DFT results

1. adsorbate-free CoSi<sub>2</sub>(111) cut to expose an intact Si-Co-Si sandwich layer, C atom (bonded to O and W; one of 4 alike) of intact adsorbed W(CO)6, surface coverage 0.91 nm⁻²: PBEsol ΔSCF on r2SCAN+rVV10 geometries (remark: its lab check passed, but had no case like this; partly dissociated, with a bond stretched by over 18%; at best metastable, as a reacted form is lower) BE(C 1s) relative to the Fermi edge with single-line experimental calibration 285.87 eV
2. amorphous HfO2 with 6.7 OH per nm², intact adsorbed SiF4, coverage 0.84 per nm²: r2SCAN on r2SCAN+rVV10 geometries (remark: one small patch, and a learned potential made the glass) vacuum-level shift upon adsorption (vs. the adsorbate-free surface) 0.98 eV